Calculated properties

Task: estimate the ωB97X-D3(BJ) result for gaseous AlCl2(OtBu)⁺ (doublet, cation of: (tert-butoxo)dichloroaluminium).
Answer: aluminum–chlorine distance (centre to ligand) 2.032 Å, Al–O interatomic distance 1.785 Å, chlorine–aluminum–chlorine angle 134 deg and Cl–Al–O valence angle 113 deg

Q: What does ωB97X-D3(BJ) give for gaseous AlCl2(OH) (name: dichloro(hydroxo)aluminium)?
A: The aluminum–chlorine distance (centre to ligand) is 2.069 Å, the Al–O interatomic distance is 1.680 Å, the chlorine–aluminum–chlorine angle is 120 deg, the smallest Cl–Al–O bond angle is 119 deg and the max. bond angle Cl-Al-O is 121 deg.

Q: What does ωB97X-D3(BJ) give for the transition state of the gas-phase ligand exchange BCl3 + Al(N(CH3)2)3 → BCl2N(CH3)2 + Al(N(CH3)2)2Cl (singlet channel, step 2 out of 2)?
A: The Al–Cl distance (bond formed in the reaction) is 2.21 Å and the Al-Cl MBO (bond formed on reaction) is 0.81.

Task: estimate the ωB97X-D3(BJ) result for gaseous AlCl(AsH3)⁺ (doublet, cation of: (arsine)chloroaluminium).
Answer: Al–Cl interatomic distance 2.057 Å, Al–As interatomic distance 2.551 Å and As–Al–Cl valence angle 103 deg

Q: What does ωB97X-D3(BJ) give for the first-order saddle point along the gas-phase silylation pathway from AlCl3 + SiHCl3 to Al(SiCl3)Cl2 + HCl (S = 0 pathway)?
A: The breaking Al–Cl bond length is 2.31 Å, the Mayer bond order of the breaking Al–Cl bond is 0.67, the breaking H–Si bond length is 2.02 Å, the Mayer bond order of the breaking H–Si bond is 0.24, the forming Al–Si bond length is 2.54 Å and the Mayer bond order of the forming Al-Si bond is 0.58.

Q: What does ωB97X-D3(BJ) give for the reactant complex (RC) for the ligand-exchange reaction TaCl5 + Al(C2H5)3 → Ta(C2H5)Cl4 + Al(C2H5)2Cl in the gas phase (singlet state)?
A: The Al–Cl distance (bond formed in the reaction) is 2.52 Å and the Al-Cl MBO (bond formed on reaction) is 0.35.

Task: estimate the ωB97X-D3(BJ) result for the reactant complex of the gas-phase ligand exchange AlCl3 + Al(N(CH3)2)3 → Al(N(CH3)2)Cl2 + Al(N(CH3)2)2Cl (singlet state).
Answer: Al–Cl distance (bond formed in the reaction) 2.66 Å and Al-Cl MBO (bond formed on reaction) 0.28

Task: estimate the ωB97X-D3(BJ) result for the product-side complex on the gas-phase ligand-exchange pathway from RhCl(CO)2 + AlH3 to RhH(CO)2 + AlH2Cl (singlet state).
Answer: Al–Cl distance (bond formed in the reaction) 2.10 Å and Al-Cl MBO (bond formed on reaction) 1.15